First-principles data

Task: estimate the HSE06 result for Sc₂Se (P6₃/mmc, no. 194).
Answer: DOS within ~0.2 eV of EF 1.321 states/eV per atom

Q: What does AM05 give for Cd3GeN (Pm-3m)?
A: The DOS within ~0.2 eV of EF is 0.476 states/eV per atom.

Task: estimate the LDA (VWN) result for VSnS₂Se₂ (P3̄m1, no. 164) (biaxially strained by +2% in the (0001) plane).
Answer: DOS within ~0.2 eV of EF 0.417 states/eV per atom, electron spin polarization in an energy window around EF 75.45 % and maximum spin magnetic moment on a single atom 1.188 μB

Task: estimate the HSE06 result for Ba₂Ni₂In (R3̄m, no. 166) (P = 4 GPa).
Answer: DOS within ~0.2 eV of EF 0.857 states/eV per atom

Task: estimate the HSE06 result for PtAu₃ (C2/m, no. 12).
Answer: DOS within ~0.2 eV of EF 0.292 states/eV per atom and mean magnitude of the group velocity on the Fermi surface 9.735 10⁵ m/s

Q: What does r2SCAN give for Mg₂CuGa₃ (Pmm2, no. 25)?
A: The DOS within ~0.2 eV of EF is 0.305 states/eV per atom.

Q: What does HSE06 give for CaRh₂GaSi (I4mm, no. 107) (P = 10 GPa)?
A: The DOS within ~0.2 eV of EF is 0.319 states/eV per atom.

Q: What does r2SCAN+rVV10 give for AuGeAs (P3m1, no. 156)?
A: The DOS within ~0.2 eV of EF is 0.421 states/eV per atom and the mean magnitude of the group velocity on the Fermi surface is 10.41 10⁵ m/s.

Q: What does rSCAN give for HfNiCuIn (F-43m)?
A: The DOS within ~0.2 eV of EF is 0.392 states/eV per atom and the mean magnitude of the group velocity on the Fermi surface is 4.601 10⁵ m/s.

Q: What does HISS give for δ′-NbN (P63/mmc) (+1.5% uniaxial strain along [1-100], other dimensions held)?
A: The DOS within ~0.2 eV of EF is 0.116 states/eV per atom, the ΔE vs. the undeformed cell is 5.089 meV per atom and the longitudinal stress in uniaxial tension (+) or compression (−) is 10.29 GPa.

Task: estimate the WC result for HfYB₄ (Pmmm, no. 47).
Answer: DOS within ~0.2 eV of EF 0.204 states/eV per atom

Q: What does LAK give for Zr3S4Te2 (P3m1) (-2% biaxial strain in the (0001) plane)?
A: The DOS within ~0.2 eV of EF is 0.237 states/eV per atom.

Task: estimate the r2SCAN result for BeZn2 (I4/mmm).
Answer: DOS within ~0.2 eV of EF 0.234 states/eV per atom, direction-averaged Drude plasma frequency 8.855 eV, free-carrier plasma energy in the ab plane 9.131 eV, Drude plasma frequency for light polarized along c 8.274 eV, ⟨ρλ⟩ (orientational average) 8.197 10⁻¹⁶ Ω m² and in-plane ρ0 × λ (⊥ c) 7.689 10⁻¹⁶ Ω m²

Task: estimate the PBEsol result for Hf₂Mo (Cmcm, no. 63) (at the lattice parameters of Ta₂Mo).
Answer: DOS within ~0.2 eV of EF 1.208 states/eV per atom

Q: What does BEEF-vdW give for Y2ZrO3 (I4/mmm) (remark: doubtful)?
A: The DOS within ~0.2 eV of EF is 0.342 states/eV per atom.

Task: estimate the LAK result for Sr2CuO3 (Immm) (+1.2% biaxial strain in the (001) plane).
Answer: DOS within ~0.2 eV of EF 0.114 states/eV per atom

Q: What does PBEsol give for ordered Sn₀.₅Ge₂.₅C (R3m, no. 160) (biaxially strained by +0.75% in the (0001) plane)?
A: The DOS within ~0.2 eV of EF is 0.103 states/eV per atom, the ΔE vs. the undeformed cell is 1.104 meV per atom and the average in-plane normal stress (+ tensile, − compressive) is 1.255 GPa.

Q: What does r2SCAN give for PtAu (P4/nmm, no. 129)?
A: The DOS within ~0.2 eV of EF is 0.895 states/eV per atom, the mean magnitude of the group velocity on the Fermi surface is 4.100 10⁵ m/s, the direction-averaged Drude plasma frequency is 5.939 eV, the free-carrier plasma energy in the ab plane is 6.422 eV, the Drude plasma frequency for light polarized along c is 4.830 eV and the ⟨ρλ⟩ (orientational average) is 8.611 10⁻¹⁶ Ω m².

Task: estimate the HSEsol result for AuCuCoSn (P3m1, no. 156) (P = 10 GPa).
Answer: DOS within ~0.2 eV of EF 0.264 states/eV per atom and mean magnitude of the group velocity on the Fermi surface 6.610 10⁵ m/s

Task: estimate the OFR2 result for TaIr₂Cu (I4/mmm, no. 139).
Answer: DOS within ~0.2 eV of EF 0.522 states/eV per atom and mean magnitude of the group velocity on the Fermi surface 5.399 10⁵ m/s

Q: What does r2SCAN give for Cu2GaFeTe4 (I-4)?
A: The DOS within ~0.2 eV of EF is 0.470 states/eV per atom, the electron spin polarization in an energy window around EF is -4.23 % and the maximum spin magnetic moment on a single atom is 3.370 μB.

Task: estimate the r2SCAN result for Fe5Ni (P4/mmm) (remark: not the ground state).
Answer: DOS within ~0.2 eV of EF 0.682 states/eV per atom, electron spin polarization in an energy window around EF -61.26 % and maximum spin magnetic moment on a single atom 2.882 μB

Task: estimate the HSE06 result for Hf₂CSb (R3̄m, no. 166) (at the lattice parameters of Ti₂CSb).
Answer: DOS within ~0.2 eV of EF 0.403 states/eV per atom and mean magnitude of the group velocity on the Fermi surface 6.420 10⁵ m/s

Task: estimate the PBEsol result for Mg2Sc2Ag3Zn (P-4m2).
Answer: DOS within ~0.2 eV of EF 0.624 states/eV per atom, GH 34.69 GPa, isotropic Young's modulus in the Voigt–Reuss–Hill (VRH) scheme 91.08 GPa, c11 141.9 GPa, c12 31.08 GPa and c13 69.74 GPa

Task: estimate the rSCAN result for ordered AlGe₀.₅Si₀.₅ (Cm, no. 8).
Answer: DOS within ~0.2 eV of EF 0.392 states/eV per atom

Q: What does LDA give for Ir₂Rh (Immm, no. 71) (at the lattice parameters of Ir₂Ni)?
A: The DOS within ~0.2 eV of EF is 0.833 states/eV per atom and the mean magnitude of the group velocity on the Fermi surface is 6.177 10⁵ m/s.

Task: estimate the PBEsol result for HfN (P6₃/mmc, no. 194) (at the lattice parameters of NbN).
Answer: DOS within ~0.2 eV of EF 0.285 states/eV per atom and mean magnitude of the group velocity on the Fermi surface 5.695 10⁵ m/s

Task: estimate the N12 result for NbNi₆Cd (P4/mmm, no. 123).
Answer: DOS within ~0.2 eV of EF 0.773 states/eV per atom

Task: estimate the MS-PBEl result for SrPdAg₄ (P6̄m2, no. 187) (at the lattice parameters of SrPdCu₄).
Answer: DOS within ~0.2 eV of EF 0.227 states/eV per atom

Task: estimate the MS-B86bl result for TiRu₆Rh (Fm3̄m, no. 225).
Answer: DOS within ~0.2 eV of EF 0.963 states/eV per atom

Task: estimate the r2SCAN result for Ti₃Cu₂ (I4/mmm, no. 139).
Answer: DOS within ~0.2 eV of EF 1.042 states/eV per atom, direction-averaged Drude plasma frequency 3.848 eV, free-carrier plasma energy in the ab plane 4.212 eV, ⟨ρλ⟩ (orientational average) 9.431 10⁻¹⁶ Ω m², in-plane ρ0 × λ (⊥ c) 7.826 10⁻¹⁶ Ω m² and ρ0λ along c 15.99 10⁻¹⁶ Ω m²

Task: estimate the HSE06 result for CaAu₃Si (I4mm, no. 107) (remark: doubtful: it relaxed to a cell whose proportions differ from the given one's by over 8%).
Answer: DOS within ~0.2 eV of EF 0.287 states/eV per atom